We ran transition-state theory on r2SCAN+rVV10 on the reaction GaCH3(g) + H* → GaH(CH3)* (insertion in a surface bond) at a surface Si atom on hydrogen-covered Si(001) with a (2×1) reconstruction (2.36 nm² cell) (remark: not checked against measurements) and found that its base-10 logarithm of the forward reaction rate constant (s⁻¹) from the adsorbed complex at 800 °C is 8.3 and its base-10 logarithm of the forward reaction rate constant (s⁻¹) from the adsorbed complex at 1000 °C is 8.8. When the reaction H* + H* → H2(g) (recombinative desorption) at two neighbouring rebonded atoms at a step's foot (Si-H and Ge-H) on otherwise clean Si(001)-(2×1) with rebonded SB step edges (4.73 nm² cell) is calculated with transition-state theory on RPBE//r2SCAN+rVV10 (remark: r2SCAN+rVV10 missed its lab check on barriers; a structure isn't fully relaxed; the steps were kept buckled, though a level form with spins is lower in some methods), the log10 of k in 1/s for the activated step at a temperature of 400 °C is 1.6, the log10 of k in 1/s for the activated step at a temperature of 600 °C is 4.3, the log10 of k in 1/s for the activated step at a temperature of 800 °C is 6.1 and the log10 of k in 1/s for the activated step at a temperature of 1000 °C is 7.3. When the reaction O-Si(nPr)Cl2* + H2O → O-Si(nPr)Cl(OH)* + HCl (co-reactant's ligand exchange; following O-H* + Si(nPr)Cl3 → O-Si(nPr)Cl2* + HCl; the grafted Si is bonded to one O of the surface) on α-cristobalite SiO2(101) with 4.9 single silanols per nm² (1.63 nm² cell) is calculated with transition-state theory on rev-vdW-DF2//r2SCAN+rVV10 (remark: r2SCAN+rVV10 missed its lab check on barriers), the log10 of the surface reaction rate constant in s⁻¹, starting from the adsorbed state, at 300 °C is 6.1 and the log10 of the surface reaction rate constant in s⁻¹, starting from the adsorbed state, at 400 °C is 6.9.